| Formula | Case | Method | Remark | Result |
|---|---|---|---|---|
| pristine Cu(100) | reaction [C6H6N]* + Ru(EtCp)2 → EtCp* + [C6H6N]Ru(EtCp) (Ru(EtCp)2 = bis(ethylcyclopentadienyl)ruthenium) at a full inhibitor layer of aniline (bound by aniline → C6H6N* + ½ H2; 3.9 per nm²), 1.01 nm² cell | r2SCAN+rVV10 | not checked against measurements; a higher saddle may lie on the way; a surface atom is drawn up, over an unknown barrier; an inhibitor lifts off the surface, over an unknown barrier; from a constrained structure, not a true saddle; the true top may be higher | transition-state energy referenced to the reactants at infinite separation 3.61 eV |
| a-SiO<sub>2</sub> with an OH site density of 4.1 sites/nm² | reaction [C4H12NSi]* + Mo(MeCp)(CO)2(NO) → [C4H12NSi]Mo(MeCp)(CO)(NO)* + CO (Mo(MeCp)(CO)2(NO) = dicarbonyl(methylcyclopentadienyl)(nitrosyl)molybdenum) at a full inhibitor layer of bis(dimethylamino)dimethylsilane (bound by SiMe2(NMe2)2 + H* → SiC4H12N* + C2H7N; 2.1 per nm²), 1.45 nm² cell, gas at 10 Pa | transition-state theory on rev-vdW-DF2//r2SCAN+rVV10 | not checked against measurements; an unconfirmed saddle; one patch of a glass that a learned potential made; the slab has a lower form; with estimated vibrations | log10 of the net turnover frequency in s⁻¹ at 150 °C, neglecting competing reactions -15.4; log10 of the net turnover frequency in s⁻¹ at 250 °C, neglecting competing reactions -12.7; log10 of the net turnover frequency in s⁻¹ at 350 °C, neglecting competing reactions -10.9 |
| pristine Ru(0001) | reaction [C5H9O2]* + HfCl4 → Cl* + [C5H9O2]HfCl3* at a full inhibitor layer of pivalic acid (bound by tBuCOOH → C5H9O2* + ½ H2; 3.8 per nm²), 1.57 nm² cell, gas at 10 Pa | transition-state theory on r2SCAN+rVV10 | not checked against measurements; from a constrained structure, not a true saddle; the top may be a constrained point on the way into the layer; with estimated vibrations | log10(ν / s⁻¹) of the reaction out of the adsorbed state at 250 °C 12.0 |
| clean TiN(100) surface | reaction Ru(EtCp)(NC4H4) → C11H12NRu* + H* (by C-H scission, with the H going to the surface's N; Ru(EtCp)(NC4H4) = (ethylcyclopentadienyl)(pyrrolyl)ruthenium), 1.16 nm² cell | r2SCAN+rVV10 | crowded by its periodic images | QTAIM charge of the reacting Ti atom at the transition state 1.87 e; QTAIM charge of the reacting N atom at the transition state -1.74 e; QTAIM charge of the reacting C atom at the transition state -0.42 e; QTAIM charge of the reacting H atom at the transition state 0.35 e |
| a-HfO<sub>2</sub> with an OH site density of 6.7 sites/nm² | reaction [C6H6N]* + Hf(OiPr)4 → OiPr* + [C6H6N]Hf(OiPr)3 (Hf(OiPr)4 = tetraisopropoxohafnium) at a full inhibitor layer of aniline (bound by aniline + OH* → C6H6N* + H2O; 4.2 per nm²), less one molecule per cell,, 1.19 nm² cell | optB88-vdW//r2SCAN+rVV10 | not checked against measurements; from a constrained structure, not a true saddle; one patch of a glass that a learned potential made | transition-state energy referenced to the reactants at infinite separation -0.79 eV |
| a-Al<sub>2</sub>O<sub>3</sub> with an OH site density of 7.2 sites/nm² | reaction O-H* + WOCl4 → O-WOCl3* + HCl at a full inhibitor layer of aniline (bound by aniline + OH* → C6H6N* + H2O; 4.5 per nm²), less one molecule per cell,, 1.11 nm² cell | optB88-vdW//r2SCAN+rVV10 | not checked against measurements; from a constrained structure, not a true saddle; one patch of a glass that a learned potential made; the slab has a lower form; the true top may be higher | transition-state energy referenced to the reactants at infinite separation 1.19 eV; surface reaction barrier starting from the adsorbed state 2.10 eV; ΔE<sub>TS</sub>, inhibited minus uninhibited surface, each at its best site 2.49 eV |
| pristine W(110) | reaction AlMe2(OiPr) → AlMe(OiPr)* + Me* (AlMe2(OiPr) = isopropoxodimethylaluminium) at a full inhibitor layer of butanethiol (bound by BuSH → C4H9S* + ½ H2; 6.1 per nm²), less one molecule per cell,, 1.48 nm² cell, gas at 10 Pa | transition-state theory on optB88-vdW//r2SCAN+rVV10 | not checked against measurements; from a constrained structure, not a true saddle; the inhibitors move aside, over an unknown barrier; the product can fall back, so it assumes a further step that takes 1 s; the reference layer relaxed to a lower form; the top may be a constrained point on the way into the layer; with estimated vibrations | log10 of the net turnover frequency in s⁻¹ at 150 °C, neglecting competing reactions -7.6; log10 of the net turnover frequency in s⁻¹ at 250 °C, neglecting competing reactions -9.2; log10 of the net turnover frequency in s⁻¹ at 350 °C, neglecting competing reactions -10.3 |
| (0001)-oriented β-Si<sub>3</sub>N<sub>4</sub> surface functionalized with chlorine at 6.0 atoms/nm² and NH at 6.0 groups/nm² | reaction Cl* + RuO4 → RuO4Cl* (bound by one of its O in the place of that Cl), 1.50 nm² cell | r2SCAN+rVV10 | - | length of the new Ru-Cl bond in the product 2.43 Å; length of the new O-Si bond in the product 1.65 Å |